First-principles data

Task: estimate the r²SCAN+rVV10 result for the reaction O-H* + AlCl3 → O-AlCl2* + HCl (first ligand exchange) on monoclinic HfO$_2$($\bar{1}$11) bearing 2.3 terminal OH, 2.3 bridging OH and 2.3 H$_2$O per nm² (hydroxylated) (slab area 1.31 nm² per cell) (remark: not checked against measurements; other bonds change too).
Answer: final-state energy with the by-product desorbed, referenced to the isolated reactants -2.11 eV, reaction energy ΔE from non-interacting reactants to adsorbed products, desorption not included -2.78 eV and desorption energy of the gas-phase product 0.67 eV

Q: What does PBEsol on HSE06 geometries give for interstitial Ta in α-Al2O3 (R-3c) (charge +2, spin 1/2, about Ci symmetry, nucleus: Al with 6 O at 1.80 to 2.00 Å, 2.91 Å from the atom with the most spin, mean of 2 alike) (remark: this charge is never the stable one)?
A: The site spin magnetisation (Voronoi-cell integration) is 0.004 electrons.